At the r²SCAN+U level, the scandium aluminum chromium oxide ScAlCr2O6 (space group R3) (remark: without LO-TO splitting) shows a highest-frequency Γ mode without LO–TO splitting of 686 cm^-1.